Calculated properties

## half-Heusler LaPtBi
PET-OMAD-S (machine-learned potential) results
atomic volume: 27.2 Å3/atom

## intermetallic W4Nb3 [No. 166]
GGA-PBEsol results
atomic volume: 16.4 Å3/atom